{"formula": "Y2Bi12SnRuO24", "sg": "R-3", "xc": "r²SCAN", "density [g/cm³]": 8.11, "energy above competing phases [meV/atom]": 71, "cohesive energy [eV/atom]": 4.41}
{"formula": "LiNa14", "sg": "#87", "xc": "r²SCAN", "density [g/cm³]": 1.00, "energy above competing phases [meV/atom]": 7, "cohesive energy [eV/atom]": 1.10, "states at Fermi level [per eV per atom]": 0.42}
{"formula": "Rh7Mg4Ge6", "sg": "#229", "xc": "r²SCAN", "density [g/cm³]": 7.91, "energy above competing phases [meV/atom]": 15, "cohesive energy [eV/atom]": 4.60, "states at Fermi level [per eV per atom]": 0.42}
{"formula": "MgPd2Al", "sg": "I4/mmm", "xc": "r²SCAN", "density [g/cm³]": 7.40, "energy above competing phases [meV/atom]": 8, "cohesive energy [eV/atom]": 4.21, "states at Fermi level [per eV per atom]": 0.36}